Simulation summary

Mg3CdS4 (space group Cmmm)
functional: DFT-r2SCAN
calculated density: 3.555 g/cm3
average nearest-neighbor distance ⟨dNN⟩: 2.611 angstrom
lattice parameter a: 7.456 angstrom
lattice constant b: 10.54 angstrom
lattice constant c: 3.726 angstrom
average distance from the Cd site to its 6 nearest neighbors: 2.685 angstrom

Mg4HgS5 (space group R3m)
functional: DFT-r2SCAN
lattice parameter a: 4.044 angstrom
lattice constant c: 49.43 angstrom
calculated density: 3.260 g/cm3
average nearest-neighbor distance ⟨dNN⟩: 2.460 angstrom

GaAlN2 (space group Pmn21), -4.5% biaxial strain in the (001) plane, other dimensions held
functional: r²SCAN+D3(BJ)
calculated minimum direct band gap: 3.862 eV

Si4Ge3Sn (space group Pm)
functional: DFT-r2SCAN
remark: without LO-TO splitting
ω_max(Γ): 478 cm^-1

Mo4SnPN2 (space group P-6m2)
functional: DFT-r2SCAN
calculated density: 8.332 g/cm3
average nearest-neighbor distance ⟨dNN⟩: 2.281 angstrom
lattice parameter a: 3.303 angstrom
lattice constant c: 11.84 angstrom
average distance from the Mo site to its 3 nearest neighbors: 2.200 angstrom

SrGe2Te3 (space group P-3m1)
functional: DFT-HSE06
electron effective mass: 0.21 m_0

CuHg2GaTe4 (space group I-42m)
functional: DFT-r2SCAN
remark: doubtful: the gap is so narrow that the bands may be crossed or inverted
calculated VBM–CBM gap: 0.04 eV

CdPO2Cl (space group P21/m)
functional: r²SCAN+D4
electron effective mass: 1.11 m_0

TiMoSe3Te (space group P3m1)
functional: rVV10
volume per atom: 23.2 Å³ per atom

BaMgPt2Al (space group I-4m2)
functional: DFT-PBEsol
basal-plane ρλ: 13.74 10⁻¹⁶ Ω m²
bulk resistivity × MFP, c direction: 17.00 10⁻¹⁶ Ω m²
Poisson's ratio (Voigt–Reuss–Hill average): 0.345
speed of sound (longitudinal, polycrystalline): 3.668 km s⁻¹
S-wave velocity of the polycrystalline material: 1.785 km s⁻¹
θD from the mean sound velocity: 215.8 K

CdHg3Te4 (space group R3m), at a pressure of 1 GPa
functional: PET-MAD-S 1.6 (machine-learned potential)
volume per atom: 34.6 Å³ per atom

GeSiC2 (space group R3m)
functional: DFT-PBEsol
volume per atom: 11.1 Å³ per atom

CuNiO2 (space group C2/m), biaxially strained by -1% in the (001) plane
functional: DFT-HSE06
remark: doubtful
highest spin moment of any atom: 1.656 μ_B

CsCo2P2 (space group I4/mmm)
functional: SevenNet-0 (machine-learned potential)
ΔEf: -0.63 eV atom⁻¹

Sc4MgZn3Sn4 (space group Imm2)
functional: PET-OMAD-S (machine-learned potential)
ΔEf: -0.47 eV atom⁻¹

SiCN2 (space group Pmn21), biaxially strained by +2% in the (001) plane
functional: mTASK
calculated VBM–CBM gap: 2.58 eV